| compound | system | functional | remark | binding energy (positive if bound) relative to 2 separate atoms of interstitial H 6.9 Å into the amorphous InGaZn4O7 (Fermi level at the CBM of amorphous InGaZn4O7) [eV] |
|---|---|---|---|---|
| an O vacancy with added 2 H near the interface of amorphous Al2O3 on amorphous InGaZn4O7 | 1.0 Å into the amorphous InGaZn4O7 from interface 1 | DFT-HSE06 | one site in one model; a lower structure may be missing; not checked against measurements | -0.64 |